Within HSE06 hybrid DFT, a substitutional strontium impurity in cubic diamond (C) (charge +1, 3 unpaired electrons) (remark: from a small supercell, whose images affect the defect strongly) is found to have a Sr-C bond length (3 nearest C atoms) of 2.03 Å, a radial force constant k_r between Sr and each of its 3 nearest C neighbours of 19.2 eV/Å², a 4th shortest Sr–C interatomic distance of 2.03 Å and a bond-stretching force constant k between Sr and its 4th closest C atom of 22.1 eV/Å².